Simulation summary

Ca3Zn4Si2 (C2/m) | r2SCAN | colour CIELAB (L*) 80 | colour CIELAB (a*) 0.00 | colour CIELAB (b*) 8 | colour CIELAB (C*) 8
C6 Ca3 Fe1 Mg2 O18 (#2) | r2SCAN+U | energy of formation -2.3 eV/atom
Ba1 Pd1 Se3 Y1 (#11) | r2SCAN+rVV10 | interband ε2 (0.5 eV) 5.5 | interband ε2 (0.75 eV) 2.8 | interband ε2 (1 eV) 1.4 | interband ε2 (1.25 eV) 1.7 | interband ε2 (1.5 eV) 2.4 | interband ε2 (2 eV) 2.7
Ag1 Au5 (#189) | r2SCAN | electrons per atom (filled shells, Ag 4d) 9.9 | band centre from the Fermi level (filled shells, Ag 4d) -4.56 eV | electrons per atom (filled shells, Au 5d) 9.8 | band centre from the Fermi level (filled shells, Au 5d) -4.24 eV
Ga2 Mg1 Mn1 O6 (#146) | r2SCAN+U | electron density of states mass 7.3 m_e | effective density of conduction states at 300 K 5e+20 per cm³ | distance to the next conduction band of its spin 0.10 eV | hole mass 8.4 m_e | hole density of states mass 11 m_e | effective density of valence states at 300 K 9.7e+20 per cm³
Hf3Zr3GeSb2 (P-62m) | r2SCAN | wavelength (dip in reflectance) 420 nm | reflectance (dip in reflectance) 33 %
Ac3 Cs4 O8 Y1 (#166) | r2SCAN | volume 22 Å³/atom
Ti4VFe (C2/m) | r2SCAN (remark: metallic, and in good metals electrons carry most of the heat) | bulk over shear modulus 2.02 | longitudinal sound speed 5.93 km/s | transverse sound speed 3.24 km/s | mean sound speed 3.61 km/s | Debye temperature 434 K | minimum lattice thermal conductivity 1.1 W/(m K)
C26H26Br2N4O2 (P-1) | r2SCAN+rVV10 shifted to the HSE06 gap | refractive index at 589 nm (at 21° from a) 1.33 | refractive index at 589 nm (at 38° from b) 1.90 | refractive index at 589 nm (at 42° from c) 2.11
Sr2Cu2In (Immm) | r2SCAN | bulk modulus 42 GPa
Mn1 S3 Sr2 (#62) | r2SCAN | bulk modulus 51 GPa
KAgMoCl6 (P-31c) | r2SCAN+U+rVV10 | mean electron mass 1.30 m_e